Simulation summary

When a Cl atom (bonded to Al of the surface) of reacted Si2Cl6 (split into Cl4Si2 (on Al and N) and 2 × Cl (on Al)) on bare AlN (10-10) substrate (coverage 1.08 × 10¹⁴ cm⁻²) is calculated with r2SCAN+rVV10 (remark: other products may be lower), the d(Cl–Al_surf) is 2.17 Å and the height along the surface normal, measured from the adsorbate-free slab's topmost heavy atom is 2.1 Å. We ran r2SCAN+rVV10 on a Cl atom (bonded to Al, and to Ga of the surface) of intact adsorbed AlMe2Cl on bare GaAs (110) substrate (coverage 0.74 × 10¹⁴ cm⁻²) and found that its Cl-Al bond distance is 2.29 Å, its d(Cl–Ga_surf) is 2.45 Å and its height along the surface normal, measured from the adsorbate-free slab's topmost heavy atom is 1.5 Å. We ran r2SCAN+rVV10 on a Cl atom (bonded to Al, and to Si of the surface) of intact adsorbed AlMeCl2 on clean (010)-oriented NiSi surface (Pnma convention, b shorter than a and c) (coverage 0.89 × 10¹⁴ cm⁻²) (remark: the thin slab distorts; the surface is metastable, as it has a lower form; at best metastable, as a reacted form is lower) and found that its Cl-Al bond distance is 2.33 Å, its d(Cl–Si_surf) is 2.29 Å and its height along the surface normal, measured from the adsorbate-free slab's topmost heavy atom is 2.0 Å. We ran r2SCAN+rVV10 on a Cl atom (bonded to Al; one of 3 alike) of intact adsorbed AlCl3 on α-cristobalite SiO$_2$(101) surface carrying 4.9 Si-H per nm² (coverage 0.61 × 10¹⁴ cm⁻²) and found that its Cl-Al bond distance is 2.11 Å and its height along the surface normal, measured from the adsorbate-free slab's topmost heavy atom is 2.7 Å.